Calculated properties

As at the Σ19 symmetric tilt grain boundary of bcc Mo with boundary plane (116) and tilt axis [1-10], areal solute density 1/0.61 nm⁻² by DFT (PBEsol) (remark: the same calculation in r2SCAN missed its lab check) -> segregation energy at the most stable site, relative to a substitutional site in bulk Mo (negative = favorable segregation) -1.72 eV